Computed values

Within r²SCAN+D3(BJ), an AlAs(110) slab (8.0 Å film) is found to have an EA of 4.1 eV. Experiment gives AlAs (F-43m) an electron affinity of 3.5 eV (300 K).
a HfTiN<sub>2</sub>(110) slab (space group P4/mmm) (8.7 Å film) was studied in PBE, where its DOS near E<sub>F</sub> (about ±0.2 eV) equals 0.446 states/eV per atom.
The (110) surface of HfTiO4 (space group Pmc21) (7.1 Å film) was studied in LDA+U, where its VBM depth below vacuum equals 7.7 eV.
Within PBE, a Ta<sub>2</sub>TiC<sub>3</sub>(001) slab (space group Immm) (4.7 Å film) is found to have a DOS near E<sub>F</sub> (about ±0.2 eV) of 0.718 states/eV per atom.
Cd<sub>Ga</sub> in GaAlB<sub>2</sub>N<sub>4</sub> (space group P3m1) (1 in 4) was studied in HSE06, where its calculated energy of the lowest unoccupied state relative to the highest occupied state equals 0.000 eV.
Mg<sub>Si</sub> (next to 1 Ge and 3 Si) in GeSi<sub>3</sub> (space group P3m1) (1 in 27) was studied in PBEsol (remark: doubtful), where its substitutional energy equals 1.7 eV.
ω-Zr was studied in PBEsol, where its a equals 4.968 angstrom, its length of lattice vector c equals 3.103 angstrom, its crystal density equals 6.852 g/cm³, its mean nearest-neighbor separation equals 2.946 angstrom and its shortest interatomic contact equals 2.868 angstrom. Experimentally, Zr (P6/mmm) has a = 5.036, c = 3.109 Å (ω (hexagonal), metastable after pressure release) and a density of 6.59 g/cm³ (ω).
Within PBE0@PBE, Ga<sub>2</sub>AlSb<sub>3</sub> (space group Imm2) is found to have a calculated E<sub>gap</sub> of 1.8 eV.
Zn substituting for Ga in Zr2Ga (space group I4/mcm) (1 in 8) was studied in LDA, where its DOS near E<sub>F</sub> (about ±0.4 eV) equals 1.019 states/eV per atom.
Within PBEsol, a neutral As vacancy in InAlAsP (space group Pmm2) (32-atom cell) (remark: doubtful) is found to have a M<sub>tot</sub> per cell of 0.926 μB.
Within HSE06@PBE, neutral V<sub>S</sub> (site 1 of 2) in Zn<sub>6</sub>S<sub>2</sub>Se<sub>3</sub>Te (space group P3m1) (36-atom cell) (remark: doubtful) is found to have a calculated max. energy gap near E<sub>F</sub> of 1.056 eV.
Within r²SCAN+D4, Li<sub>Zn</sub> in MgZnO<sub>2</sub> (space group P4/mmm) (under -1.5% of biaxial strain in the (001) plane, 1 in 8) (remark: doubtful: it includes the strain energy of another functional's geometry) is found to have a substitutional energy of -0.1 eV.